DFT results

monoclinic hafnium oxide, substitutional Sr on the Hf site next to substitutional W on the Hf site (Sr_Hf–W_Hf), charge +1, spin 1/2, about C1 symmetry, nucleus: Hf with 7 O at 2.01 to 2.49 Å, 2.03 Å from the atom with the most spin | PBEsol on HSE06 geometries (remark: this charge is never the stable one; the isotropic part lacks core polarization) | isotropic component of the ¹⁷⁷Hf hyperfine tensor: -15.9 MHz | axial part (A∥ − A_iso)/2 of the ¹⁷⁷Hf hyperfine tensor: -0.66 MHz
θ-TaN(0001) with Ta as the outermost layer, clean, etch step NF3(g) → 2 F (each on 3 Ta) + NF (on 3 Ta) (NF3 breaking its N-F bond), surface unit cell of 0.89 nm² | r²SCAN+rVV10 (remark: its electronic state is in doubt; the surface is metastable, as it has a lower form) | zero-point energy correction to the transition-state energy, relative to the separated reactants: -0.04 eV | ΔZPE_ads (before reaction): -0.01 eV | zero-point contribution to the reaction energy, referenced to the separated reactants and taken to the product: 0.00 eV
solid Cu(C8H23Si3)(C11H20N2) (C8H23Si3 has SMILES CC[Si-]([Si](C)(C)C)[Si](C)(C)C, C11H20N2 has SMILES CC(C)(C)n1[c-][n+](C(C)(C)C)cc1), molecular crystal, space group P1̄, Z = 2 in the primitive cell | rev-vdW-DF2 (remark: this method missed its lab check on differences between like compounds; this functional's sublimation energies depend on the pseudopotentials) | vibrationless sublimation energy Δ_subE at 0 K: 153.1 kJ mol⁻¹ | heat of sublimation at 298 K: 149.0 kJ mol⁻¹ | cohesive energy of the crystal relative to unrelaxed molecules: 161.2 kJ mol⁻¹ | molecular relaxation energy (gas-phase minimum minus isolated molecule at its crystal geometry): -8.1 kJ mol⁻¹
amorphous InGaZnO_x (In/Ga/Zn molar ratio 10/1/1), O atom (bonded to 4 In; 2.92 Å from the defect) at an O vacancy (charge +2; the missing O was bonded to 4 In; nearest metals In at 2.2 Å, In at 2.4 Å, In at 2.7 Å, In at 2.8 Å and In at 3.5 Å) | LAK on r²SCAN geometries (remark: such values missed their lab check; a learned potential made the glass; the sign means little, as η is near 1) | ¹⁷O C_Q: -2.17 MHz
Cu (Fm-3m), Mo-Ti pair (Mo on Cu's site and Ti on Cu's site), 108-site supercell, 4.41 Å apart, on lattice sites 4.37 Å apart, sharing 2 host neighbours | DFT-r2SCAN | nearest Ti–Cu separation: 2.56 Å | off-centre shift of titanium relative to its lattice site: 0.02 Å
OH/H-terminated GaAs(110) (one OH on each surface Ga, one H on each surface As), band of the rock of CH3 bonded to Si (the 3rd highest in wavenumber of 3 such; one mode per cell) at the reacting site after the step O-H* + SiMe3(NMe2) → O-SiMe3* + HNMe2, 1.4 nm² supercell | rev-vdW-DF2 (remark: the product may have lower forms) | harmonic vibrational frequency: 659 cm-1
Mg in place of one Ti atom 1.0 Å below the Si-terminated C49-TiSi2(021) surface, axes a < c < b, Mg relaxes off the site | rev-vdW-DF2 (remark: the real surface would probably be partly covered by its own adatoms) | height of Mg relative to the top atomic plane of the clean surface: 0.07 Å | off-center displacement of Mg: 1.13 Å | closest magnesium–silicon contact distance: 2.60 Å | net Bader charge of Mg: 1.44 e | maximum relaxation distance of any host atom: 0.17 Å
subsurface interstitial N under the Si/Ti-terminated TiSi(210) surface, axes b < c < a, 1.0 N atoms/nm², most stable site up to 2.15 Å deep | rev-vdW-DF2 (remark: this method missed its lab check on pure metals) | energy of absorption per N atom from NH₃ gas with release of 3/2 H₂ gas (negative if exothermic): 0.05 eV | ΔE vs. N(ads): 0.44 eV